Calculated properties

According to r2SCAN shifted to the HSE06 gap + spin-orbit coupling, CaBi2F8 [C2/m] has a RI (long-wavelength limit) of 1.78, an electronic part of the relative permittivity (εel) of 3.15, a n(589 nm) of 1.81, an optical birefringence (λ → ∞) of 0.049, a birefringence Δn at 589 nm of 0.048 and an Abbe number Vd of 34.
According to r2SCAN+rVV10 shifted to the HSE06 gap, C4N4S4Cl2 [Pbca] has a RI (long-wavelength limit) of 2.39, an electronic part of the relative permittivity (εel) of 5.69, a n(589 nm) of 3.67, an optical birefringence (λ → ∞) of 0.575, a birefringence Δn at 589 nm of 1.508 and a direct optical absorption onset E_onset at 1 μm⁻¹ of 1.78 eV.
According to r2SCAN+rVV10 shifted to the HSE06 gap, CsNa2CuBr4 [Cmcm] has a RI (long-wavelength limit) of 1.75, an electronic part of the relative permittivity (εel) of 3.05, a n(589 nm) of 1.78, an optical birefringence (λ → ∞) of 0.019, a birefringence Δn at 589 nm of 0.024 and an Abbe number Vd of 33.
According to r2SCAN+rVV10 shifted to the HSE06 gap, Rb2CdSbH [P21/m] has a RI (long-wavelength limit) of 2.45, an electronic part of the relative permittivity (εel) of 5.99, a n(589 nm) of 3.15, an optical birefringence (λ → ∞) of 0.512, a birefringence Δn at 589 nm of 1.261 and a direct optical absorption onset E_onset at 1 μm⁻¹ of 2.20 eV.
At the r2SCAN shifted to the HSE06 gap level, CaBi2O4 [Fdd2] shows a RI (long-wavelength limit) of 2.39, an electronic part of the relative permittivity (εel) of 5.70, a n(589 nm) of 2.58, an optical birefringence (λ → ∞) of 0.131, a birefringence Δn at 589 nm of 0.202 and a direct optical absorption onset E_onset at 1 μm⁻¹ of 2.33 eV.
According to r2SCAN shifted to the HSE06 gap, K4RhO5 [I4] has a RI (long-wavelength limit) of 2.09, an electronic part of the relative permittivity (εel) of 4.37, a n(589 nm) of 2.52, an optical birefringence (λ → ∞) of 0.336, a birefringence Δn at 589 nm of 0.697 and a direct optical absorption onset E_onset at 1 μm⁻¹ of 2.20 eV.
At the r2SCAN+U shifted to the HSE06 gap level, BaGa2UBr8 [P2/m] shows a RI (long-wavelength limit) of 1.89, an electronic part of the relative permittivity (εel) of 3.57, a n(589 nm) of 1.98, an optical birefringence (λ → ∞) of 0.077, a birefringence Δn at 589 nm of 0.114 and a direct optical absorption onset E_onset at 1 μm⁻¹ of 2.45 eV.
According to r2SCAN+rVV10 shifted to the HSE06 gap, CsPdScCl6 [P312] has a RI (long-wavelength limit) of 1.76, an electronic part of the relative permittivity (εel) of 3.10, a n(589 nm) of 1.81, an optical birefringence (λ → ∞) of 0.033, a birefringence Δn at 589 nm of 0.045 and an Abbe number Vd of 20.
According to r2SCAN+rVV10 shifted to the HSE06 gap, NiHfSnS3 [Cmcm] has a RI (long-wavelength limit) of 3.75, an electronic part of the relative permittivity (εel) of 14.0, a n(589 nm) of 4.68, an optical birefringence (λ → ∞) of 0.459, a birefringence Δn at 589 nm of 0.937 and a direct optical absorption onset E_onset at 1 μm⁻¹ of 0.55 eV.
According to r2SCAN shifted to the HSE06 gap, Ag2SiS3 [Cmc21] has a RI (long-wavelength limit) of 2.44, an electronic part of the relative permittivity (εel) of 5.94, a n(589 nm) of 2.59, an optical birefringence (λ → ∞) of 0.030, a birefringence Δn at 589 nm of 0.049 and a direct optical absorption onset E_onset at 1 μm⁻¹ of 2.85 eV.
At the r2SCAN+rVV10 shifted to the HSE06 gap level, C6H9Cl3N2O5Sn [P-1] shows a RI (long-wavelength limit) of 1.66, an electronic part of the relative permittivity (εel) of 2.75, a n(589 nm) of 1.68, an optical birefringence (λ → ∞) of 0.141, a birefringence Δn at 589 nm of 0.152 and an Abbe number Vd of 38.
According to r2SCAN shifted to the HSE06 gap, GdBiV2O8 [I-4m2] has a RI (long-wavelength limit) of 2.17, an electronic part of the relative permittivity (εel) of 4.71, a n(589 nm) of 2.24, an optical birefringence (λ → ∞) of 0.198, a birefringence Δn at 589 nm of 0.222 and an Abbe number Vd of 22.